DFT results

Within sX-LDA, a CdZn4Te5(0 1 0) slab (Cm, monoclinic) (thickness t = 4.3 Å) is found to have a valence band maximum below the vacuum level of 6.03 eV.